Simulation summary

sphalerite ZnSe was studied in PBEsol, where its lattice constant a equals 5.638 Å, its density equals 5.350 g/cm³ and its mean distance to the nearest neighbour equals 2.441 Å. In experiments on it, a = 5.667 Å (zinc blende, 300 K) and the density is 5.266 g/cm³.